{"compound": "single Au atom on Se-deficient freestanding monolayer 1H-MoSe2, one Se atom removed from the top surface", "method": "r2SCAN+rVV10", "remark": "this method missed its lab check", "E_ads at the most favorable site, referenced to the isolated atom, positive for binding [eV]": 3.46, "ETS (through-sheet penetration, free atom = 0) [eV]": 1.78, "relative energy of the deepest site (zero: Au atom in its bulk) [eV]": 0.36, "energy relative to bulk Au at the transition state for passing through [eV]": 5.60, "energy at the global minimum site vs. adatom on the pristine sheet [eV]": -2.42, "transition-state energy for passing through the sheet, relative to an adatom on the pristine sheet [eV]": 2.82}